{"formula": "La8Zn", "sg": "I4/mmm", "case": "(110) slab, 7.5-Å-thick slab", "xc": "MACE-MPA-0 (machine-learned potential)", "surface formation energy [J/m^2]": 0.66}
{"formula": "BaScAu", "sg": "P4/nmm", "case": "(101) surface, 12.1 Å film", "xc": "BEEF-vdW", "remark": "doubtful: it includes the strain energy of another functional's geometry", "surface formation energy [J/m^2]": 0.74}
{"formula": "Mg2CdS2Se", "sg": "Cmc21", "case": "(100) surface, 6.2 Å film", "xc": "MACE-MPA-0+D3(BJ) (machine-learned potential)", "surface formation energy [J/m^2]": 0.72}
{"formula": "Ag2CuIn4", "sg": "C2/m", "case": "(110) surface, 8.1 Å film", "xc": "r2SCAN", "surface formation energy [J/m^2]": 0.79}
{"formula": "SrAu2SnS4", "sg": "I222", "case": "(010) slab, 7.6-Å-thick slab", "xc": "PBEsol+D3", "remark": "doubtful: it includes the strain energy of another functional's geometry", "surface formation energy [J/m^2]": 0.68}
{"formula": "SrRuSi2", "sg": "P21/m", "case": "(010) surface, 8.1 Å film", "xc": "PBEsol", "surface formation energy [J/m^2]": 1.32}
{"formula": "Pt7Pd2", "sg": "P-31m", "case": "(0001) surface, 13.5 Å film", "xc": "r2SCAN+rVV10", "surface formation energy [J/m^2]": 1.98}
{"formula": "YTaGe", "sg": "P4/nmm", "case": "(100) slab, 10.0-Å-thick slab", "xc": "LDA", "remark": "doubtful: it includes the strain energy of another functional's geometry", "surface formation energy [J/m^2]": 2.04}
{"formula": "dihafnium sulfide", "sg": "P6_3/mmc", "case": "(10-11) slab, 11.2-Å-thick slab", "xc": "PBEsol", "surface formation energy [J/m^2]": 2.04}
{"formula": "HfTiN2", "sg": "R-3m", "case": "(11-20) slab, 6.2-Å-thick slab", "xc": "PBEsol", "surface formation energy [J/m^2]": 3.03}
{"formula": "Hg3STe2", "sg": "Imm2", "case": "(100) slab, 11.2-Å-thick slab", "xc": "r2SCAN", "surface formation energy [J/m^2]": 0.15}
{"formula": "Ta6W5Al", "sg": "Immm", "case": "(001) surface, 20.5 Å film", "xc": "PET-OMat-S (machine-learned potential)", "surface formation energy [J/m^2]": 2.93}
{"formula": "PbO2", "sg": "I4/m", "case": "(100) surface, 11.2 Å film", "xc": "r2SCAN", "surface formation energy [J/m^2]": 0.60}
{"formula": "PdAuIn2", "sg": "Fm-3m", "case": "(110) slab, 9.4-Å-thick slab", "xc": "PBEsol", "surface formation energy [J/m^2]": 0.67}
{"formula": "BaSr3S4", "sg": "P4/mmm", "case": "(110) slab, 15.2-Å-thick slab", "xc": "HSE06", "surface formation energy [J/m^2]": 0.36}
{"formula": "VHfTaC3", "sg": "I4mm", "case": "(100) slab, 4.7-Å-thick slab", "xc": "r2SCAN", "surface formation energy [J/m^2]": 3.45}